Computed values

1. monoclinic HoCO2N (Cc): r²SCAN (remark: 4f moments left out) net spin moment 0.00 μ_B/atom